Computed values

HfZrB4 (space group P6/mmm), -3% biaxial strain in the (10-10) plane
functional: PBEsol
V/N: 9 A^3/atom

Cs2SnBrI3 (space group I4mm)
functional: PET-OMat-S (machine-learned potential)
V/N: 53 A^3/atom

GaSb3P3As (space group Pm)
functional: r2SCAN
remark: doubtful: it relaxed to a cell whose proportions differ from the given one's by over 8%
V/N: 24 A^3/atom

Cr5W2 (space group I4/mmm)
functional: vdW-DF2
V/N: 14 A^3/atom